{"compound": "Y3PdCu2", "space_group": "P4/mmm", "system": "(110) surface, 4.9 Å film", "method": "r2SCAN", "DOS near EF (about ±0.2 eV) [states/eV per atom]": 0.864}